Ba4Pd4TeSe3 (Imm2) was studied in GAM, where its excess enthalpy over a mechanical mixture of P63/mmc BaPdTe and P63/mmc BaPdSe equals 4.931 meV/atom.